crystal & case & method & remark & result \\
\hline
gallium arsenide (GaAs) & vacancy–tin complex (VGa–SnGa), ground-state structure at each charge state q & HSE06 & - & formation energy change ΔE_form of the defect in charge state 0 for a -1.5% hydrostatic change in cell volume -24 meV; formation energy change ΔE_form of the defect in charge state 0 for a +1.5% hydrostatic change in cell volume 1 meV; strain-induced change in formation energy of the defect in charge state 0, most favourable orientation, (001) biaxial strain of -2% -174 meV; strain-induced change in formation energy of the defect in charge state 0, most favourable orientation, (001) biaxial strain of +2% -80 meV; change in defect formation energy at -1% strain under uniaxial stress along [110] for charge state 0, most favorable orientation -42 meV; change in defect formation energy at +1% strain under uniaxial stress along [110] for charge state 0, most favorable orientation -33 meV \\
4H-SiC & oxygen–scandium complex (O_i–Sc_Si), ground-state structure at each charge state q & HSE06 & the spin is unsure; not checked against measurements & variation in defect formation energy with Fermi level at the top of the valence band, charge state +1, isotropic volume change of -1.5% 389 meV; variation in defect formation energy with Fermi level at the top of the valence band, charge state +1, isotropic volume change of +1.5% -379 meV; strain-induced shift in formation energy under -2% in-plane biaxial strain on (001), q = +1, E_F = E_VBM 1408 meV; strain-induced shift in formation energy under +2% in-plane biaxial strain on (001), q = +1, E_F = E_VBM -1195 meV; change in defect formation energy at -1% strain under uniaxial stress along [100] for charge state +1, most favorable orientation, Fermi level at the VBM 223 meV; change in defect formation energy at +1% strain under uniaxial stress along [100] for charge state +1, most favorable orientation, Fermi level at the VBM -278 meV \\